DFT results

formula, symmetry, case, theory, remark, result
the reaction SiH* → H* + Si* on Si-terminated Mo3Si(110) precovered with 8.9 C per nm², -, 1.35 nm² cell, r²SCAN+rVV10//rev-vdW-DF2, "the same calculation in rev-vdW-DF2 missed its lab check on clean surfaces' barriers; the surface itself rearranges; the layer rearranges into a higher form than its reference, and a lower one may exist; an adsorbed atom has sunk below the surface; an adsorbed state may be short-lived; the barrier may be far too high, as the path may not begin at the reactant's lowest pose; may include a further rebuilding of the surface", reverse activation energy relative to the separately adsorbed products 1.22 eV
4H-carborundum, P6_3mc, "substitutional Cl on the C site complexed with substitutional vanadium on the Si site, on the quasi-cubic site of C and the quasi-cubic site of Si, net spin 1 μB at charge +3 and 2 μB at charge +2", HISS, "from an extrapolated curve; such barriers missed their lab check, and real ones can be far lower", "classical h⁺ capture barrier (CCD curve crossing, q_initial = +2) 0.01 eV"